Compound  Space group  System  Theory  Remark  3D migration energy barrier Em without zero-point correction [eV]  Activation energy for three-dimensional migration including r2SCAN zero-point energy [eV]
TiSi2  Cmcm  H_i diffusion  PBEsol on rescaled r2SCAN geometries  not checked against measurements  0.85  0.83